First-principles data

When Ti substituting for Cu at the Σ5 (310)[001] symmetric tilt grain boundary in θ-CuAl2 (solute concentration per unit boundary area: 1.1 nm⁻²) is calculated with DFT (r2SCAN) (remark: not checked against measurements; may include another fault beside the boundary; a lower, rearranged form isn't counted), the segregation energy from the same sort of site in bulk CuAl2 (negative if bound) (most stable site) is -0.47 eV.